DFT results

## the reaction CH3CH2OH* → CH3CH2O* + H* on Ir(111) precovered with 7.8 Cl per nm², 1.03 nm² cell
rev-vdW-DF2 results
remark: not checked against measurements; the layer rearranges into a higher form than its reference, and a lower one may exist; the search may have missed a lower arrangement of the layer
reaction energy (each species adsorbed separately): 0.96 eV

## Si2N2O [Cmc21], B on Si's site, net spin 2 μB at charge +1 and 1 μB at charge 0
r2SCAN meta-GGA results
remark: one charge would lose its carrier to a band; from an extrapolated curve; such values missed their lab check
relaxation energy (charge +1, from the geometry of charge 0): 0.40 eV
Huang Rhys factor (charge +1, from the geometry of charge 0): 5.4

## (100)-oriented tetragonal ZrO2 film (P42/nmc) sandwiched between short-circuited nitrogen-terminated TiN(111) electrodes, 8 cation planes thick, clamped to the polar phase's lattice, pseudocubic indices, fourfold axis in the plane along the polar phase's long axis, rock-salt TiN strained to fit the film, abrupt single-domain model, at the wider of its two interfaces
r2SCAN+rVV10 results
remark: not checked against measurements; an electrode reconstructed; the film reconstructed here
areal density of contacts from the film's Zr to the electrode's Ti: 13.8 per nm²
shortest length of contacts from the film's Zr to the electrode's Ti: 3.00 Å
mean length of contacts from the film's Zr to the electrode's Ti: 3.48 Å

## m-HfO2, strontium dopant on a hafnium site neighboring a tin dopant on a hafnium site (Sr_Hf–Sn_Hf), charge -1, spin 1/2, about C1 symmetry, nucleus: Sr with 7 O at 2.27 to 2.52 Å, part of the defect, 4.45 Å from the atom with the most spin
HSE06 hybrid DFT results
remark: this charge is never the stable one; the isotropic part lacks core polarization
isotropic ⁸⁷Sr hyperfine coupling a: -11.7 MHz
axial ⁸⁷Sr hyperfine coupling b (A∥ = a + 2b): -3.47 MHz

## (10-14) surface of NiCl2, ligand transfer Cl* + Hdmae → dmae* + HCl (dmae = 2-dimethylaminoethoxide), which hands dmae to a top Ni atom (originally bonded to 5 Cl), A = 1.44 nm² per surface cell
r2SCAN+rVV10 results
remark: this method missed its lab check on barriers; a higher saddle may lie on the way; a lower path may exist; the barrier may be largely the molecule's release from another site
activation barrier (from the adsorbed state): 1.72 eV
transition-state energy (relative to the separated reactants): 0.13 eV
reverse barrier (from the adsorbed products): 0.85 eV

## α-cristobalite SiO2(101) with a single-silanol density of 4.9 nm⁻², band of the antisymmetric Si-C stretch of CH3 bonded to Si (mixed with the rock of CH3 bonded to Si; one mode per cell) at the reacting site before the step O-SiMe3* + MgCp2 → O-Mg(C5H5)* + Si(C5H5)Me3 (earlier: SiMe3(NMe2) binds at O-H and loses NMe2 as HNMe2), A_cell = 1.6 nm²
rev-vdW-DF2 results
remark: not checked against measurements; less sure, as it couples to atoms that were held
infrared intensity (per cell, field normal to the surface): 0.1 km/mol

## amorphous phase of In-Ga-Zn-O with 5:1:3 cation stoichiometry, O atom (bonded to 1 In, 2 Ga and 1 Zn; 3.33 Å from the defect) at interstitial H (charge -1; as H on metal; nearest metals Zn at 1.7 Å, Zn at 1.9 Å, In at 2.3 Å, Ga at 2.4 Å and Zn at 3.1 Å)
r2SCAN meta-GGA results
remark: such values missed their lab check; a learned potential made the glass; usually not the lowest form at this charge
quadrupole coupling C_Q of ¹⁷O: -3.30 MHz
field-gradient asymmetry η: 0.65

## (2×1) dimer reconstruction of silicon (100) bearing one chemisorbed hydrogen atom on each dimer atom, reaction Si-H* + InMe2(dmp) → Si-InMe(dmp)* + CH4 (ligand exchange on a hydrogen-ended surface; dmp = 3-dimethylaminopropyl), lateral cell size 1.18 nm²
transition-state theory on rev-vdW-DF2//r2SCAN+rVV10 results
remark: not checked against measurements
log10 of the rate constant of crossing the barrier in s⁻¹ (from the adsorbed state, 100 °C): -2.7
log10 of the rate constant of crossing the barrier in s⁻¹ (from the adsorbed state, 200 °C): 0.6
log10 of the rate constant of crossing the barrier in s⁻¹ (from the adsorbed state, 300 °C): 2.8
log10 of the rate constant of crossing the barrier in s⁻¹ (from the adsorbed state, 400 °C): 4.3